Calculated properties

compound & symmetry & method & energy of formation [eV per atom] \\
\hline
NiPdTe₃ & Cmc2₁, no. 36 & r2SCAN & -0.24 \\
CuSbF₆ & R3̄, no. 148 & r2SCAN & -2.18 \\
SrRhPdP₂ & I4̄m2, no. 119 & r2SCAN & -0.90 \\
RhPd₁₅Bi₄ & P4/mmm, no. 123 & r2SCAN & -0.16 \\
Ce₂RhSi₃ & P6/mmm, no. 191 & r2SCAN & -0.96 \\
YCuSi & P4/nmm & r2SCAN & -0.68 \\
YMgGa3 & Cmcm & r2SCAN & -0.53 \\
LiGdBr₄ & I4₁/a, no. 88 & r2SCAN+rVV10 & -1.96 \\
C₁₁H₁₆BNO₄ & P2₁, no. 4 & r2SCAN+rVV10 & -0.43 \\
LiBiIn₂O₆ & R3, no. 146 & r2SCAN & -1.56 \\
Nd₂Ta₂O₇Cl₂ & C2/m, no. 12 & r2SCAN & -3.28 \\
K₃Ac₃SnS₈ & R3̄m, no. 166 & r2SCAN+rVV10 & -1.80 \\
C9H14ClNO4S2 & P-1 & r2SCAN+rVV10 & -0.36 \\
Li3CeSc2Se6 & C2/m & r2SCAN & -1.85 \\
Y3Ga5S12 & Ia-3d & r2SCAN & -1.37 \\
Nb₅Sb₄ & I4/m, no. 87 & r2SCAN & -0.37 \\
Li2Mg2PdPtSn2 & P-4m2 & r2SCAN & -0.65 \\
BaLaI₄ & C2/c, no. 15 & r2SCAN+rVV10 & -1.88 \\
Tl2Pb3USe6 & C2/m & r2SCAN+rVV10 & -0.83 \\
Ca3Cu4Al2 & C2/m & r2SCAN & -0.26 \\
SrSbS₂I & P2₁/m, no. 11 & r2SCAN+rVV10 & -1.23 \\
Sc₄SnSiN & Cmcm, no. 63 & r2SCAN & -1.11 \\
Ce₆SbS₁₂ & R3̄, no. 148 & r2SCAN+rVV10 & -1.95 \\
KAg₂OsCl₈ & P1̄, no. 2 & r2SCAN+rVV10 & -0.92 \\